Computed values

Q: What does PBE+D3(BJ) give for Bi1 Br4 Cl2 Cs2 In1 (I4/mmm, #139) (remark: doubtful: it includes the strain energy of another functional's geometry)?
A: The formation energy is -1.45 eV atom⁻¹.

Q: What does PBEsol give for the Co-Cu compound Co$_3$Cu (Pm-3m, #221) (remark: doubtful: it includes the strain energy of another functional's geometry)?
A: The formation energy is 0.15 eV atom⁻¹.

Task: estimate the r²SCAN result for Hf4Zr6AlVN12 (C2) (remark: doubtful: it includes the strain energy of another functional's geometry).
Answer: formation energy -1.77 eV atom⁻¹

Task: estimate the MACE-MPA-0+D3(BJ) (machine-learned potential) result for a 2D sheet of Ge1 Se8 Sn3 (P2/m, #10) (1 monolayer).
Answer: formation energy -0.25 eV atom⁻¹

Task: estimate the RPBE result for the nickel indium antimonide Ni$_2$InSb (Pmn2$_1$, #31).
Answer: formation energy -0.04 eV atom⁻¹

Task: estimate the PET-OMAD-S (machine-learned potential) result for the aluminum indium gallium phosphide AlIn$_2$Ga$_2$P$_5$ (I-4m2, #119).
Answer: formation energy -0.34 eV atom⁻¹

Task: estimate the MACE-MPA-0 (machine-learned potential) result for BAlAsSb (R3m).
Answer: formation energy 0.04 eV atom⁻¹

Task: estimate the PBE result for the hafnium ruthenium bismuth phosphide Hf$_3$Ru$_3$BiP$_2$ (P-6, #174).
Answer: formation energy -0.70 eV atom⁻¹

Q: What does rSCAN give for LaLuAl2O6 (R3) (remark: doubtful: it includes the strain energy of another functional's geometry)?
A: The formation energy is -3.55 eV atom⁻¹.

Q: What does r²SCAN give for C1 N4 Nb2 Si1 Zr4 (Cm, #8) (remark: doubtful: it includes the strain energy of another functional's geometry)?
A: The formation energy is -0.93 eV atom⁻¹.

Q: What does AM05 give for K2NaLiAu4S4 (Imm2) (remark: doubtful: it includes the strain energy of another functional's geometry)?
A: The formation energy is -0.60 eV atom⁻¹.

Q: What does PET-OMAD-S (machine-learned potential) give for the cadmium zinc telluride Cd$_3$ZnTe$_4$ (P-43m, #215)?
A: The formation energy is -0.38 eV atom⁻¹.